Within r2SCAN, CdLi2Se2SiTe2 (space group C2) is found to have a heat of formation of -0.79 eV/atom.
Within BEEF-vdW, VMoGe4 (space group Cmme) is found to have a density of states within about 0.4 eV of the Fermi energy of 0.399 states/eV per atom.